Computed values

[r²SCAN+rVV10] BaIn₂SnO₆ (space group R3̄): calculated smallest valence-to-conduction band gap at the same k-point = 2.960 eV
[vdW-DF-cx+U] Lu₂C (space group R3̄m): calculated band-gap energy = 0.00 eV